- LiNbO3-type ZnGeO3 (R3c), Re substituting for Ge, 1 in 8: hybrid DFT (HSE06) (remark: doubtful) calculated largest Eg near the Fermi energy 1.970 eV
- CuHfPd (P4/mmm): MACE-MPA-0 (machine-learned potential) K0 141 GPa
- PtRh4V3 (Amm2): MACE-MPA-0 (machine-learned potential) K0 220 GPa
- InPd2Pu2 (P4/mbm): DFT-LDA (remark: not the ground state) net magnetic moment μ 2.15 Bohr magnetons per atom
- Co2Ga3 (P-3m1), neutral Ga self-interstitial, 30-atom cell: DFT (PBEsol) DOS within ~0.4 eV of EF 0.615 states/eV per atom
- Co2FeNi2 (I4mm), Co-site Au (next to 8 Co and 4 Fe), 1 in 18: DFT (PBEsol) DOS within ~0.4 eV of EF 1.099 states/eV per atom, electron spin polarization in an energy window around EF -46.47 %, total spin magnetic moment of the cell 61.54 μB, largest atomic spin magnetic moment 2.580 μB
- SiTe4Tl2Zn (100) surface (I-42m), 16.7 Å film: hybrid DFT (HSE06) calculated minimum vertical band gap 1.212 eV
- CoGa2Hf6 (P-62m): hybrid DFT (HSE06) DOS within ~0.4 eV of EF 0.754 states/eV per atom
- Al2B2Fe3 (110) surface (Cmmm), 5.7 Å film: optB88-vdW (remark: doubtful: it includes the strain energy of another functional's geometry) surface energy σ 2.88 J/m^2
- AuPd3Sn6 (11-20) surface (R-3m), 4.4 Å film: r2SCAN+SOC workfunction 4.41 eV
- Ag2GaS4Sc (I-4): r2SCANh calculated largest Eg near the Fermi energy 2.819 eV, calculated electronic gap between occupied and empty levels 2.819 eV
- BiCs2F6 (P-3m1): PET-MAD-S 1.6 (machine-learned potential) stiffness matrix element C44 15.24 GPa, νH 0.264, aggregate compressional wave velocity VP 2.710 km/s, polycrystalline shear wave velocity 1.534 km/s, Debye temperature from elastic wave velocities 185.8 K
- CaCu2Ga2Sc (P-3m1): r2SCAN+D3(BJ)-ATM DOS within ~0.2 eV of EF 0.422 states/eV per atom
- Al3In3P5Sb (Cm), neutral missing P atom (site 4 of 5), 36-atom cell: DFT (r2SCAN) (remark: doubtful) total spin magnetic moment of the cell 0.250 μB, largest atomic spin magnetic moment 0.027 μB
- AlBa2Pt2 (10-10) surface (R-3m), 5.0 Å film: SCAN+rVV10 (remark: doubtful: the cells may differ in a second way, such as a distortion that only some of them made, so their differences needn't come from the stated change) workfunction 2.68 eV
- CsRbSe4Y2 (P-6m2): DFT (r2SCAN) E_f -2.04 eV per atom
- HfSnS2SeTe (P1): rev-vdW-DF2 E_f -0.83 eV per atom
- Lu2MoO6 (101) surface (I-42m), 15.4 Å film: hybrid DFT (HSE06) ionization potential (IP) 7.55 eV
- HgZnSe2, (100) film, about 11 Å thick ({10-10} on the underlying hexagonal axes), with Te for the outermost Se: SCAN+rVV10 calculated minimum vertical band gap 0.636 eV
- Cd2Hg2MgSe5 (100) surface (I-4m2), 6.5 Å film: mTASK E_vac − E_CBM 3.62 eV
- Pb3SnTi12 (Imm2): DFT (PBEsol) K0 120 GPa
- InLaSr, slab model of the (10-10) surface, about 10 Å thick, with Nd for the outermost La: DFT (PBEsol) (remark: doubtful) net magnetic moment μ 0.75 Bohr magnetons per atom
- CaPtRuSi2 (I-4m2), Si-site Ge, 1 in 10: rev-vdW-DF2 (remark: doubtful: it includes the strain energy of another functional's geometry) energy of substitution 0.49 eV
- AuCu4U (F-43m), Cu-site Zn, 6.25% Zn: PBEsol+SOC (remark: not the ground state) DOS within ~0.4 eV of EF 1.115 states/eV per atom, total spin magnetic moment of the cell 4.313 μB, largest atomic spin magnetic moment 1.160 μB, maximum magnitude of the site-projected orbital moment 2.362 μB